Simulation summary

With HSE06 hybrid DFT, we obtain for Os on C's site in C (space group Fd-3m) (charge -1, spin 1/2, about C3v symmetry) an integrated spin density summed over all C sites of 0.71 electrons and an integrated spin density summed over all Os sites of 0.29 electrons.

With r2SCAN ΔSCF on HSE06 geometries, we obtain for an added O atom (bonded to 3 In at 2.08 to 2.20 Å and 1 Zn at 2.09 Å; 3.6 Å into the amorphous InGaZnO4 from the interface) at interstitial O (charge -2; 3.6 Å into the amorphous InGaZnO4 from the interface) in a stack of amorphous SiO2 on amorphous InGaZnO4 (remark: atoms' shifts narrowly missed their lab check; one small model of the interface; includes a wider rearrangement of the stack) a ΔBE(O 1s) vs. the interior mean of defect-free amorphous InGaZnO4 of -1.56 eV.

Calculations on a C atom (bonded to 3 H and N; one of 6 alike) of intact adsorbed SiH(NMe2)3 on fluorinated monoclinic HfO2(-111), with 18.3 F per nm² (coverage 0.76 per nm²) with PBEsol ΔSCF on r2SCAN+rVV10 geometries (remark: its lab check passed, but had no case like this; the surface is metastable, as it has a lower form; a bond of the surface opens) yield a C 1s core-level binding energy (CLBE, from the surface's pre-adsorption vacuum level, aligned to one measured peak) of 292.94 eV.

Calculations on an O atom (bonded to 2 Ga; to 3 Ga without the defect; 3.10 Å from the defect) at interstitial H (charge -1; as H on metal; nearest metals Ga at 1.6 Å, Zn at 2.1 Å, Ga at 2.3 Å, Ga at 2.9 Å and Ga at 3.1 Å) in amorphous Ga-Zn mixed oxide with a molar Ga-to-Zn ratio of 2:1 with r2SCAN meta-GGA (remark: not checked against measurements; a learned potential made the glass; usually not the lowest form at this charge; includes a lasting rearrangement of the glass; without the cell's charged background, about 0.2 eV higher per unit of positive charge; with the core hole its sign may differ) yield an O 1s binding energy shift without final-state effects, relative to the O average in the defect-free film of -0.23 eV and an O 1s binding energy shift without final-state effects, relative to the same atom in the absence of the defect of -0.63 eV.

With r2SCAN meta-GGA, we obtain for a Si dopant on an Y site complexed with an O vacancy defect (SiY–VO) in cubic Y2O3 (charge +2, C1 symmetry, local vibrational mode: the 2nd highest of 4) (remark: its lab check passed, but had no case like this) a ²⁸Si→³⁰Si isotope shift of the harmonic frequency for the defect's Si atom of -11.4 cm⁻¹.

With binary-encounter-Bethe (BEB) theory on G0W0 levels//ωB97X-D3(BJ), we obtain for gaseous 1,4-C6H4(NH2)2 (name: 1,4-diaminobenzene) (remark: this method missed its lab check) a maximum total electron-impact ionization cross section of 19.8 Å².

With r2SCAN meta-GGA, we obtain for an O atom (bonded to 2 In and 1 Ga; 3.78 Å from the defect) at an O vacancy (charge 0; the missing O was bonded to 2 In, 1 Ga and 1 Zn; nearest metals In at 1.7 Å, Ga at 1.8 Å, Zn at 2.2 Å, In at 2.4 Å and In at 3.4 Å) in amorphous InGaZnO_x (In/Ga/Zn molar ratio 3/2/1) (remark: not checked against measurements; a learned potential made the glass; with the core hole its sign may differ) an O 1s binding energy shift without final-state effects, relative to the O average in the defect-free film of -0.08 eV and an O 1s binding energy shift without final-state effects, relative to the same atom in the absence of the defect of -0.04 eV.

With r2SCAN (VASP), we obtain for Te on Au's site at the coherent twin boundary on (111) in Au (space group Fm-3m) a V_rel (far from the fault) of 9.5 Å³.

With r2SCAN on HSE06 geometries, we obtain for S at a substitutional site complexed with Zn at a substitutional site (SSi–ZnSi) in diamond cubic Si (charge +1, spin 1/2, about Cs symmetry, nucleus: Si with 3 Si at 2.32 to 2.36 Å and 1 Zn at 2.41 Å, with the most spin, mean of 2 alike) (remark: probably depends on the cell's size; the isotropic part lacks core polarization) an A_iso(²⁹Si) of -47.6 MHz and a ²⁹Si anisotropic hyperfine parameter b (with A∥ = a + 2b) of -16.1 MHz.

Calculations on Co(CO)3(NO) adsorbed on Si-terminated CoSi2(111) precovered with 5.4 N per nm² (in-plane cell area 1.12 nm²) with RPBE//rev-vdW-DF2 (remark: the same calculation in rev-vdW-DF2 missed its lab check on clean surfaces; the surface itself rearranges; the layer rearranges into a higher form than its reference, and a lower one may exist; the layer has a lower arrangement that the search missed; may include a further rebuilding of the surface; the layer is metastable) yield an E_ads (negative if bound) of -0.17 eV.

Calculations on Hf on In's site near the interface of amorphous HfO2 on amorphous In2O3 (3.0 Å into the amorphous In2O3 from interface 1, at a site bonded to 6 O) with HSE06 hybrid DFT (remark: one site in one model) yield a total spin magnetisation in charge state +2 of 1 μ_B, a d(Hf–O), shortest bond of the Hf atom, q = +2 of 1.998 angstrom, a q_IAO(Hf), charge state +2 of 1.60 e and a largest local magnetic moment by Hirshfeld analysis, on O, charge state +2 of 0.80 μ_B.

With harmonic transition-state theory on r2SCAN+rVV10//rev-vdW-DF2, we obtain for the reaction Zr(MeCp)(CH3)* → Zr(CH3)* + (MeCp)* on Si-terminated ZrSi2(021) (axes c < a < b) (remark: the same calculation in rev-vdW-DF2 missed its lab check on barriers; no saddle was found on the path) a log10 of the forward rate constant in s⁻¹ at 200 °C of -5.2, a log10 of the forward rate constant in s⁻¹ at 300 °C of -1.6, a log10 of the forward rate constant in s⁻¹ at 400 °C of 1.0 and a common logarithm of the rate constant of the back reaction in s⁻¹ per site, at 300 °C and unit coverages of 6.8.

Calculations on the dissociation of adsorbed Co(CO)4 into adsorbed Co(CO)3 and CO on mixed Co/Si-terminated CoSi(100) precovered with 20.5 cobalt atoms per nm² (in-plane cell area 1.17 nm²) with RPBE//rev-vdW-DF2 (remark: the clean surface's value is doubtful) yield an ETS(covered) − ETS(clean), both relative to the gas phase of -0.79 eV.

With DD-RSH-CAM, we obtain for a Ca dopant on an Al site (CaAl) in ordered In0.125Al0.875N (space group Cm, no. 8) (ordered alloy, Wyckoff position 2a, coordinated by 4 N at an average distance of 1.91 Å) (remark: a further charge may be stable; this method missed its lab check) a most positive stable charge state of 1 e.

Calculations on the band of the antisymmetric Si-C stretch of CH3 bonded to Si (mixed with the rock of CH3 bonded to Si; 2 modes per cell) at the reacting site after the step O-H* + SiMe3(NMe2) → O-SiMe3* + HNMe2 on Si0.5Ge0.5(100) bearing OH at the Si end and H at the Ge end of each dimer, zigzagging along the dimer row (in-plane cell area of 1.2 nm²) with r2SCAN+rVV10 (remark: one random arrangement of the alloy; the product may have lower forms) yield a harmonic vibrational frequency of the band's lowest mode of 701 cm⁻¹ and an upper end of the band's harmonic frequency range of 707 cm⁻¹.

With HISS, we obtain for an As dopant on a Si site complexed with a Cl dopant on a C site (AsSi–ClC) in 4H-SiC (on the C h site and the Si h site, net spin polarization 0 μB in the 0 charge state and 1 μB in the -1 charge state) (remark: depends on the cell's size; the carrier changes its orbital on the way; such barriers missed their lab check, and real ones can be far lower) a ΔEb for electron capture, q = 0 (classical, from potential energy curves along the configuration coordinate) of 0.09 eV and a Marcus electron-capture barrier, q = 0 of 0.08 eV.